{"compound": "Ra₃ZrO₅ (radium zirconium oxide)", "space_group": "#123", "method": "r²SCAN", "theoretical smallest direct gap [eV]": 3.18}
{"compound": "PbIBr", "space_group": "#164", "method": "HSE", "theoretical smallest direct gap [eV]": 3.15}
{"compound": "RbCuCl₂ (rubidium copper chloride)", "space_group": "#166", "method": "r²SCAN+rVV10", "theoretical smallest direct gap [eV]": 3.49}
{"compound": "ScAlCO", "space_group": "#186", "method": "r²SCANh", "theoretical smallest direct gap [eV]": 3.37, "ρ_calc [g/cm^3]": 3.60}
{"compound": "RbMgCl3", "space_group": "Pm-3m", "method": "r²SCAN+rVV10", "theoretical smallest direct gap [eV]": 5.65}
{"compound": "CeSbH", "space_group": "#194", "method": "HSE", "theoretical smallest direct gap [eV]": 0.77}
{"compound": "AlB4O6N", "space_group": "P63mc", "method": "HSE", "theoretical smallest direct gap [eV]": 9.74}
{"compound": "Na₃MoO₄Cl", "space_group": "#129", "method": "HSE", "theoretical smallest direct gap [eV]": 5.91}
{"compound": "Mg₆MoH₁₂ (magnesium molybdenum hydride)", "space_group": "#148", "method": "HSE", "theoretical smallest direct gap [eV]": 2.43}
{"compound": "LaMgI5", "space_group": "Cmcm", "method": "HSE", "theoretical smallest direct gap [eV]": 2.77}
{"compound": "RaBeSe₂ (radium beryllium selenide)", "space_group": "#14", "method": "HSE", "theoretical smallest direct gap [eV]": 3.31}
{"compound": "Cs2LiScBr6", "space_group": "Fm-3m", "method": "HSE", "theoretical smallest direct gap [eV]": 4.38}